DFT results

1. cubic Sr₂HfZrO₆ (space group Fm3̄m, #225): revPBE hole eff. mass (directional harmonic avg.) 1.308 m_e
2. monoclinic chromous iodide (CrI₂) (space group P2₁, #4), (010) plane strained biaxially by +4.5%: SCAN (remark: doubtful) hole eff. mass (directional harmonic avg.) 2.213 m_e